MS1 predicts that cubic CeSn3S8 in Pm-3m (remark: doubtful: the cell and its end members may not have kept one structure) has an energy of mixing from CeS2 and SnS2 in the Fm-3m structure of 13.54 meV/atom.